At the r2SCAN+rVV10 level, P4O7 in No. 14 shows a ⟨V_Bader⟩(P) of 11.3 Å3 and a ⟨V_Bader⟩(O) of 15.3 Å3. At the r2SCAN+U level, CrMgF5 in No. 71 shows a 3d-projected electron count per Cr site in the occupied bands of 3.8, a VBM-referenced center of mass of the occupied Cr 3d partial DOS of -2.13 eV, a 2p-projected electron count per F site in the occupied bands of 5.7 and a VBM-referenced center of mass of the occupied F 2p partial DOS of -3.76 eV. According to r2SCAN, Ir3RhLa2 in No. 166 has a ρλ along the worst axis of 27.1 ×10⁻¹⁶ Ω m². According to r2SCAN, Rb5IO6 in No. 12 has an effective mass of electrons at an angle of 8° to the normal of the ab plane of 0.43 m_0, a me* (8° from [100]) of 0.49 m_0 and an electron m* (∥ b) of 0.52 m_0.